Simulation summary

[r²SCAN+rVV10] monoclinic Sn3AsTeS [P21/m, #11]: mean Bader effective charge Q_B of Sn = 0.80 e, mean Bader effective charge Q_B of As = -0.76 e, mean Bader effective charge Q_B of Te = -0.63 e, mean Bader effective charge Q_B of S = -1.01 e
[DFT-r2SCAN] rhombohedral Ni4Ga3 [R-3, #148]: mean Bader effective charge Q_B of Ni = -0.27 e, mean Bader effective charge Q_B of Ga = 0.36 e
[DFT-r2SCAN] triclinic Ni10Sn5P3 [P-1, #2]: mean Bader effective charge Q_B of Ni = -0.11 e, mean Bader effective charge Q_B of Sn = 0.44 e, mean Bader effective charge Q_B of P = -0.38 e
[DFT-r2SCAN] Ag2GeF6 [P21/c]: mean Bader effective charge Q_B of Ag = 0.84 e, mean Bader effective charge Q_B of Ge = 2.78 e, mean Bader effective charge Q_B of F = -0.74 e
[DFT-r2SCAN] monoclinic NH4AlBP2O8(OH) [P21/c, #14]: mean Bader effective charge Q_B of N = -1.16 e, mean Bader effective charge Q_B of H = 0.53 e, mean Bader effective charge Q_B of Al = 2.62 e, mean Bader effective charge Q_B of B = 2.46 e, mean Bader effective charge Q_B of P = 3.91 e, mean Bader effective charge Q_B of O = -1.60 e
[r²SCAN+rVV10] trigonal CsNaIn2I8 [P-3, #147]: mean Bader effective charge Q_B of Cs = 0.87 e, mean Bader effective charge Q_B of Na = 0.86 e, mean Bader effective charge Q_B of In = 1.15 e, mean Bader effective charge Q_B of I = -0.50 e
[r²SCAN+rVV10] monoclinic K3NaTl2Br6 [C2/m, #12]: mean Bader effective charge Q_B of K = 0.84 e, mean Bader effective charge Q_B of Na = 0.89 e, mean Bader effective charge Q_B of Tl = 0.66 e, mean Bader effective charge Q_B of Br = -0.79 e
[DFT-r2SCAN] rhombohedral Tl3Al2F9 [R-3c, #167]: mean Bader effective charge Q_B of Tl = 0.91 e, mean Bader effective charge Q_B of Al = 2.63 e, mean Bader effective charge Q_B of F = -0.89 e
[r²SCAN+rVV10] Ca5In2Bi6 [Pbam]: mean Bader effective charge Q_B of Ca = 1.39 e, mean Bader effective charge Q_B of In = 0.12 e, mean Bader effective charge Q_B of Bi = -1.20 e
[DFT-r2SCAN] orthorhombic La5Y3O12 [I212121, #24]: mean Bader effective charge Q_B of La = 2.09 e, mean Bader effective charge Q_B of Y = 2.22 e, mean Bader effective charge Q_B of O = -1.43 e
[DFT-r2SCAN] hexagonal AcRh3Sn2 [P6/mmm, #191]: mean Bader effective charge Q_B of Ac = 1.74 e, mean Bader effective charge Q_B of Rh = -0.81 e, mean Bader effective charge Q_B of Sn = 0.34 e
[DFT-r2SCAN] cubic YScMgAl [F-43m, #216]: mean Bader effective charge Q_B of Y = 1.18 e, mean Bader effective charge Q_B of Sc = 1.20 e, mean Bader effective charge Q_B of Mg = 0.64 e, mean Bader effective charge Q_B of Al = -3.02 e
[DFT-r2SCAN] cubic (NH4)2NaInF6 [Fm-3m, #225]: mean Bader effective charge Q_B of Na = 0.89 e, mean Bader effective charge Q_B of In = 2.18 e, mean Bader effective charge Q_B of N = -1.13 e, mean Bader effective charge Q_B of H = 0.50 e, mean Bader effective charge Q_B of F = -0.81 e
[DFT-r2SCAN] orthorhombic La4As2O3S6 [Iba2, #45]: mean Bader effective charge Q_B of La = 2.05 e, mean Bader effective charge Q_B of As = 0.91 e, mean Bader effective charge Q_B of O = -1.34 e, mean Bader effective charge Q_B of S = -1.00 e
[r²SCAN+rVV10] Rb2BaNpS4 [P2/m]: mean Bader effective charge Q_B of Rb = 0.80 e, mean Bader effective charge Q_B of Ba = 1.44 e, mean Bader effective charge Q_B of Np = 2.07 e, mean Bader effective charge Q_B of S = -1.28 e
[DFT-r2SCAN] tetragonal Ir2InGa [P4/mmm, #123]: mean Bader effective charge Q_B of Ir = -0.88 e, mean Bader effective charge Q_B of In = 0.86 e, mean Bader effective charge Q_B of Ga = 0.89 e
[DFT-r2SCAN] hexagonal MoRhP2 [P63/mmc, #194]: mean Bader effective charge Q_B of Mo = 0.91 e, mean Bader effective charge Q_B of Rh = -0.01 e, mean Bader effective charge Q_B of P = -0.45 e
[DFT-r2SCAN] orthorhombic Pd6AuGa2 [Fmmm, #69]: mean Bader effective charge Q_B of Pd = -0.20 e, mean Bader effective charge Q_B of Au = -0.27 e, mean Bader effective charge Q_B of Ga = 0.74 e
[DFT-r2SCAN] orthorhombic Pd4Cu5 [Immm, #71]: mean Bader effective charge Q_B of Pd = -0.23 e, mean Bader effective charge Q_B of Cu = 0.18 e
[DFT-r2SCAN] rhombohedral RbBa3SbO6 [R-3c, #167]: mean Bader effective charge Q_B of Rb = 0.79 e, mean Bader effective charge Q_B of Ba = 1.56 e, mean Bader effective charge Q_B of Sb = 2.87 e, mean Bader effective charge Q_B of O = -1.39 e
[DFT-r2SCAN] cubic Au4Si [Im-3m, #229]: mean Bader effective charge Q_B of Au = -0.24 e, mean Bader effective charge Q_B of Si = 0.98 e
[r²SCAN+rVV10] monoclinic Ba6PoSe5 [C2/m, #12]: mean Bader effective charge Q_B of Ba = 1.43 e, mean Bader effective charge Q_B of Po = -1.34 e, mean Bader effective charge Q_B of Se = -1.45 e
[r²SCAN+U] monoclinic Ti2O2(PO4) [C2/m, #12]: mean Bader effective charge Q_B of Ti = 2.22 e, mean Bader effective charge Q_B of P = 3.91 e, mean Bader effective charge Q_B of O = -1.39 e
[r²SCAN+rVV10] orthorhombic La2GeAs [Cmcm, #63]: mean Bader effective charge Q_B of La = 1.49 e, mean Bader effective charge Q_B of Ge = -1.22 e, mean Bader effective charge Q_B of As = -1.76 e
[DFT-r2SCAN] orthorhombic praseodymium gallate [Pnma, #62]: mean Bader effective charge Q_B of Pr = 2.22 e, mean Bader effective charge Q_B of Ga = 2.00 e, mean Bader effective charge Q_B of O = -1.41 e
[DFT-r2SCAN] monoclinic Na2PaTiS4 [P2/m, #10]: mean Bader effective charge Q_B of Na = 0.86 e, mean Bader effective charge Q_B of Pa = 2.12 e, mean Bader effective charge Q_B of Ti = 1.54 e, mean Bader effective charge Q_B of S = -1.34 e
[DFT-r2SCAN] hexagonal Zr3Ru2IrGa3 [P-62m, #189]: mean Bader effective charge Q_B of Zr = 1.58 e, mean Bader effective charge Q_B of Ru = -1.58 e, mean Bader effective charge Q_B of Ir = -1.58 e, mean Bader effective charge Q_B of Ga = 0.00 e
[DFT-r2SCAN] tetragonal Ca2NiRh3Ge4 [P-4m2, #115]: mean Bader effective charge Q_B of Ca = 1.43 e, mean Bader effective charge Q_B of Ni = -0.20 e, mean Bader effective charge Q_B of Rh = -0.90 e, mean Bader effective charge Q_B of Ge = 0.01 e
[DFT-r2SCAN] orthorhombic Li3ReH6 [Cmc21, #36]: mean Bader effective charge Q_B of Li = 0.88 e, mean Bader effective charge Q_B of Re = 0.56 e, mean Bader effective charge Q_B of H = -0.53 e
[DFT-r2SCAN] tetragonal Rh2ZnGa2 [P4/mbm, #127]: mean Bader effective charge Q_B of Rh = -0.75 e, mean Bader effective charge Q_B of Zn = 0.41 e, mean Bader effective charge Q_B of Ga = 0.55 e
[DFT-r2SCAN] tetragonal Ca4Mg3Zn [P4/mmm, #123]: mean Bader effective charge Q_B of Ca = 1.22 e, mean Bader effective charge Q_B of Mg = -1.11 e, mean Bader effective charge Q_B of Zn = -1.56 e
[DFT-r2SCAN] Pa6NpN12 [R-3]: mean Bader effective charge Q_B of Pa = 2.62 e, mean Bader effective charge Q_B of Np = 2.38 e, mean Bader effective charge Q_B of N = -1.51 e